We ran PBEsol on HSE06 geometries on a Mg atom occupying an In lattice site in bixbyite In$_{2}$O$_{3}$ (charge 0, spin 1/2, on the In site with 6 O at a mean 2.19 Å, about C2 symmetry, nucleus: In with 6 O at 2.17 to 2.23 Å, 4.74 Å from the atom with the most spin, mean of 2 alike) (remark: a lower, rearranged state exists) and found that its quadrupole coupling eQVzz/h of ¹¹⁵In is 150 MHz and its net spin on the atom (in its Voronoi cell) is 0.000 electrons.